Relaxed structures from a DFT study of one impact of a neutral 5 eV F atom on Si(100)-(2×1), with one Cl on each dimer atom; incident along the normal, on a line that passes 1.91 Å from Si 1.2 Å below the top and 0.14 Å from Si 2.5 Å below the top

They can include metastable forms, forms that only their symmetry keeps from distorting, and reference structures, such as a clean host or a free molecule. Many lattices were held, and may come from another functional. Learned potentials proposed many of the starting structures, and made any amorphous part.

A slab after an impact (16 Cl, 1 F, 32 H and 144 Si atoms), relaxed in r2SCAN with the first 64 atoms held:
193
Lattice="10.8715 10.8715 0 -10.8715 10.8715 0 0 0 27.6" pbc="T T F"
H 0.805 0.805 2.004
H 1.913 1.913 2.004
H -1.914 3.522 2
H 3.523 3.523 2.004
H -0.804 4.632 2
H 4.63 4.63 2.004
H -4.63 6.241 2.004
H 0.804 6.24 2
H 6.241 6.241 2.004
H -3.523 7.348 2.004
H 1.914 7.35 2
H 7.348 7.348 2.004
H -7.35 8.958 2
H -1.913 8.959 2.004
H 3.522 8.958 2
H 8.959 8.959 2.004
H -6.24 10.068 2
H -0.805 10.066 2.004
H 4.632 10.068 2
H 10.066 10.066 2.004
H -4.632 11.675 2
H 0.805 11.677 2.004
H 6.24 11.675 2
H -3.522 12.786 2
H 1.913 12.784 2.004
H 7.35 12.786 2
H -1.914 14.393 2
H 3.523 14.395 2.004
H -0.804 15.503 2
H 4.63 15.502 2.004
H 0.804 17.111 2
H 1.914 18.221 2
Si 0 0 2.927
Si -2.718 2.718 2.927
Si 2.718 2.718 2.927
Si -5.436 5.436 2.927
Si 0 5.436 2.927
Si 5.436 5.436 2.927
Si -8.154 8.154 2.927
Si -2.718 8.154 2.927
Si 2.718 8.154 2.927
Si 8.154 8.154 2.927
Si -5.436 10.872 2.927
Si 0 10.872 2.927
Si 5.436 10.872 2.927
Si -2.718 13.589 2.927
Si 2.718 13.589 2.927
Si 0 16.307 2.927
Si -1.359 1.359 4.286
Si -4.077 4.077 4.286
Si 1.359 4.077 4.286
Si -6.795 6.795 4.286
Si -1.359 6.795 4.286
Si 4.077 6.795 4.286
Si -9.513 9.513 4.286
Si -4.077 9.513 4.286
Si 1.359 9.513 4.286
Si 6.795 9.513 4.286
Si -6.795 12.231 4.286
Si -1.359 12.231 4.286
Si 4.077 12.231 4.286
Si -4.077 14.948 4.286
Si 1.359 14.948 4.286
Si -1.359 17.666 4.286
Si -2.718 5.435 5.625
Si 2.712 5.437 5.643
Si -0.006 8.156 5.619
Si 5.433 8.157 5.646
Si -8.147 10.865 5.628
Si 2.716 10.874 5.624
Si 8.152 10.878 5.643
Si -5.434 13.588 5.624
Si 0.004 13.586 5.648
Si 5.433 13.595 5.619
Si -2.717 16.306 5.621
Si 0.002 19.023 5.624
Si 0.011 2.707 5.653
Si -5.434 8.152 5.654
Si -2.717 10.87 5.651
Si 2.72 16.306 5.651
Si -1.367 4.084 6.978
Si -4.062 6.78 6.994
Si 1.333 6.808 6.976
Si -6.803 9.521 7
Si -1.347 9.497 6.99
Si 4.061 9.528 6.984
Si -9.486 12.204 7.002
Si -4.092 12.241 6.992
Si 1.372 12.217 6.993
Si 6.781 12.256 6.976
Si -6.797 14.924 6.974
Si 4.093 14.936 6.99
Si -1.372 14.961 6.983
Si -4.063 17.652 6.98
Si 1.349 17.68 6.992
Si -1.335 20.387 6.973
Si -2.731 2.738 8.33
Si -5.404 5.402 8.345
Si -0.021 5.448 8.329
Si -2.684 8.121 8.344
Si 2.672 8.185 8.322
Si 0.022 10.846 8.343
Si 5.405 10.918 8.321
Si -2.735 13.613 8.333
Si 2.743 13.568 8.342
Si -5.444 16.294 8.309
Si -0.025 16.324 8.335
Si -2.704 19.034 8.309
Si -5.449 10.89 8.353
Si -8.112 13.551 8.356
Si 2.699 19.039 8.353
Si 0.039 21.702 8.356
Si -1.348 1.356 9.606
Si 1.362 4.066 9.606
Si 4.046 6.801 9.59
Si -4.064 9.505 9.622
Si 6.789 9.544 9.59
Si -1.369 12.22 9.62
Si 1.368 14.957 9.622
Si 4.083 17.652 9.622
Si -4.131 14.92 9.725
Si -1.333 17.72 9.728
Si -4.056 4.069 9.762
Si -1.352 6.773 9.762
Si 1.353 9.508 9.774
Si -6.769 12.219 9.797
Si 4.081 12.237 9.773
Si 1.373 20.363 9.797
Si 0.012 2.706 10.923
Si 2.718 5.426 10.917
Si -5.424 8.14 10.924
Si 5.346 8.245 10.864
Si -2.699 10.854 10.946
Si 8.162 10.872 10.917
Si 0.054 13.533 10.902
Si 2.734 16.287 10.946
Si -2.99 16.577 10.905
Si 0.008 8.119 11.141
Si 5.47 13.58 11.142
Si -2.704 5.421 11.157
Si -8.137 10.858 11.175
Si 2.72 10.871 11.151
Si -5.411 13.578 11.201
Si 0.015 19.001 11.198
Si 6.6 6.986 12.348
F -2.15 15.731 12.252
Si 1.305 1.415 12.406
Si -1.28 3.999 12.401
Si 4.009 4.134 12.396
Si 1.423 6.711 12.4
Si -4.128 6.844 12.394
Si -6.712 9.428 12.404
Si -1.408 9.519 12.391
Si 4.118 9.472 12.432
Si 9.456 9.579 12.393
Si -3.97 12.142 12.446
Si 6.878 12.165 12.402
Si 1.323 12.265 12.433
Si 4.069 14.997 12.389
Si 1.445 17.557 12.446
Si -0.94 14.529 12.727
Si -0.494 0.497 13.602
Si -2.198 2.207 13.605
Si 2.22 3.212 13.606
Si 0.51 4.916 13.606
Si -5.914 5.928 13.597
Si 4.903 5.944 13.578
Si -7.62 7.634 13.61
Si 3.204 7.646 13.605
Si -3.213 8.63 13.596
Si 7.647 8.686 13.574
Si -4.919 10.337 13.609
Si 5.944 10.384 13.61
Si -0.427 11.228 13.642
Si 2.361 14.016 13.64
Si -2.159 12.867 13.779
Si 0.724 15.747 13.784
Cl -2.688 2.693 15.547
Cl -5.429 5.43 15.538
Cl 0.025 5.405 15.549
Cl -2.71 8.145 15.536
Cl 0.161 10.685 15.538
Cl 2.916 13.424 15.532
Cl -8.138 13.602 15.544
Cl -5.38 16.32 15.489
Cl -2.72 18.959 15.479
Cl -0.012 21.724 15.539
Cl -8.096 8.121 15.557
Cl 2.763 8.095 15.565
Cl -5.408 10.815 15.555
Cl 5.499 10.826 15.571
Cl -2.634 13.373 15.716
Cl 0.219 16.219 15.722
